DFT results

| Crystal | System | Theory | Remark | Work function after adsorption [eV] |
|---|---|---|---|---|
| clean Co(0001) | reacted InCl3 (split into In (on Co) and 3 × Cl (on Co)), 1.19 nm⁻² coverage | r2SCAN on r2SCAN+rVV10 geometries | other products may be lower | 4.69 |